DFT results

Within r2SCAN+SOC, Se_P in TiLaPO (space group No. 129) (sublattice concentration 1/8) is found to have an electronic density of states near the Fermi level (within about 0.4 eV) of 0.459 states/eV per atom.